First-principles data

## Hf3S2SeTe3 (R3)
rVV10 results
formation energy: -1.15 eV/atom